Q: What does PBE0 give for KScS2O8 (No. 5)?
A: The net magnetization is 0.00 μ_B/atom.

Task: estimate the r²SCAN result for Mn2YKO6 (No. 123).
Answer: net magnetization 0.00 μ_B/atom

Task: estimate the r²SCAN result for Rh6TiB3 (No. 186).
Answer: net magnetization 0.00 μ_B/atom

Task: estimate the PBE result for NiSrLi6O6 (No. 166).
Answer: net magnetization 0.00 μ_B/atom